DFT results

formula	space group	system	method	remark	result
Al	Fm-3m	randomly distributed substitutional Si on Al sites, 12.0 per 100 lattice sites	LDA on PBEsol geometries	-	electronic density of states at the Fermi energy, N(EF) 0.41 states/(eV atom)
γ-TiH	P42/mmc	r2SCAN structure	PBEsol + Boltzmann transport with a constant mean free path	not checked against measurements; the lattice has imaginary phonons at 295 K in one or more functionals	transverse orbital magnetoresistance Δρ/ρ at Bλ = 100 T nm (averaged over three axes) 1.3 %; transverse orbital magnetoresistance Δρ/ρ at Bλ = 1000 T nm (averaged over three axes) 42 %; orbital magnetoresistance with field parallel to current (average of three axes, B times mean free path = 100 T nm) 0.24 %; orbital magnetoresistance with field parallel to current (average of three axes, B times mean free path = 1000 T nm) 7.8 %